First-principles data

With r2SCAN+rVV10, we obtain for the reaction SiHCl3(g) → SiHCl2* + Cl* (dissociative adsorption; the two halves go to the two atoms of one dimer) at whichever two nearby dimer atoms give the lowest path (bare Si and bare Si) on clean Si(001)-2×1, strained by +1.5% in its plane (2.44 nm² cell) a TS distance between the two Si atoms that become bonded of 3.06 Å, a d(Cl–Si) at the TS (bond formed) of 2.39 Å, a TS bond length of the Si–Cl bond that is cleaved of 2.16 Å and a lower bound on the imaginary mode frequency at the first-order saddle point of 87 cm-1.